Calculated properties

GGA-PBE gives ZrNb2(010) surface [Fmmm, No. 69] (9.9 Å thick) a specific surface energy of 1.7 J m⁻².
MACE-MPA-0 (machine-learned potential) predicts that the (110) surface of RuCoPtNi [P4mm] (5.6 Å film) has a specific surface energy of 2.3 J m⁻².
DFT-LDA gives a neutral N interstitial in Al2NP [R3m] (under -1.5% of biaxial strain in the (0001) plane (on the ordered crystal's own axes), 28-atom cell, from the pure elements) (remark: doubtful: it includes the strain energy of another functional's geometry) an E_f of -0.7 eV.
DFT-LDA gives Nb5Te4(001) surface [I4/m, No. 87] (3.6 Å thick) a WF of 4.1 eV.
GGA-PBE gives a neutral Te vacancy in HfSeTe [P3m1] (27-atom cell, from the pure elements) (remark: doubtful: it includes the strain energy of another functional's geometry) an E_f of 2.6 eV.
r²SCAN gives α-cristobalite-like CO2(001) surface (9.9 Å thick) a specific surface energy of -0.5 J m⁻².
Stillinger-Weber (force field) gives CdHg2SeTe2 [P3m1, No. 156] a V/N of 32 Å3/atom.
PET-OMat-S+D3(BJ) (machine-learned potential) gives SnSi5N8 [Pm, No. 6] a transverse acoustic velocity vT in polycrystalline form of 4.672 km s⁻¹ and a Debye temperature from elastic constants of 691.1 K.
GGA-PBEsol gives the Co_Pt defect in SrPdPtAs2 [Cmme, No. 67] (site fraction 1/6) a cell parameter a of 6.224 Å, a b lattice parameter of 6.239 Å, a cell parameter along the c axis of 9.893 Å, an average distance from the dopant site to its 5 nearest neighbors of 2.333 Å and a ΔV/V (per-atom volumes) of -1.753 %.
GGA-PBEsol predicts that Sc2O3(0001) surface [R-3c, No. 167] (9.4 Å thick) has a mean nearest-neighbour distance of 2.017 Å, a film thickness measured between the outermost atomic centers of 7.021 Å and a smallest interatomic separation of 1.940 Å.
rev-vdW-DF2 gives Sn2SH2 [C2/m, No. 12] a theoretical largest energy gap near the Fermi level of 0.436 eV and a theoretical E_gap (HOMO-LUMO) of 0.436 eV.
PET-MAD-S 1.6 (machine-learned potential) predicts that Zr4GeC3 [P-43m] has a Voigt–Reuss–Hill shear modulus of 39.07 GPa, a polycrystalline Young's modulus (Hill) of 106.6 GPa, a c11 of 181.5 GPa, a c12 of 105.4 GPa, a c44 of 39.76 GPa and a maximum phonon frequency at Γ (simulation cell) of 608.6 cm⁻¹.